First-principles data

At the the Boltzmann equation for a metal (r2SCAN, scaled by Ziman's formula, with PBEsol's spin-orbit correction) level, ThPt3B (P4mm, no. 99) shows a Ziman resistivity ρ_e-ph at T = 77 K (r²SCAN plus SOC correction, if any) of 5.73 uOhm cm.
At the r2SCAN+rVV10 level, Cd4TeSeS2 (I-4) shows a ΔH_f of -0.69 eV per atom.
According to r2SCANh, Ga2BAs3O12 (P6_3/m, no. 176) has a ΔH_f of -1.71 eV per atom.
According to hybrid DFT (HSE06), CdZn4Te5 (P3m1, no. 156) has a calculated lowest direct bandgap of 1.78 eV, a ρ of 5.55 g cm⁻³ and an energy above the convex hull of competing phases of 17 meV/atom.
At the r2SCAN+U level, Ni2Co(PO4)2 (P2_1/c, no. 14) (remark: the magnetic order is undecided) shows a largest atomic magnetic moment of 2.63 Bohr magnetons, a J_s of 0.25 T and a min(E_non-FM) − E_FM of -5 meV per magnetic atom.
According to r2SCAN+rVV10, Hg2CdSe3 (Imm2, no. 44) has a bulk modulus of 53 GPa.
At the r2SCAN+rVV10 level, ScZr2Te4 (C2/m) shows a bulk modulus of 60 GPa.
According to DFT (r2SCAN), CsIn5S8(201) surface (C2/m, no. 12) has an E_vac − E_VBM of 5.34 eV.